Computed values

According to DFT-r2SCAN, triclinic Ge3HNaO9Sr2 in P-1, triclinic has a magnetization M of 0.00 μB per atom.
At the r²SCAN+rVV10 level, monoclinic BaLiMg11 in C2/m, monoclinic shows a magnetization M of 0.00 μB per atom.
At the r²SCAN+rVV10 level, hexagonal Cu2GaHf in P63/mmc, hexagonal shows a magnetization M of 0.00 μB per atom.
At the DFT-r2SCAN level, ScMg5 in Cmmm shows a magnetization M of 0.00 μB per atom.
According to r²SCAN+U, triclinic Co5Fe3O24P6 in P-1, triclinic has a magnetization M of 0.00 μB per atom.
At the HSEsol level, tetragonal Ag8Al7MnTe16 in I-4, tetragonal shows a magnetization M of 0.13 μB per atom.
At the OFR2 level, Zr7N8 in P-1 shows a magnetization M of 0.00 μB per atom.
At the r²SCAN+rVV10 level, KSH in P21/m shows a magnetization M of 0.00 μB per atom.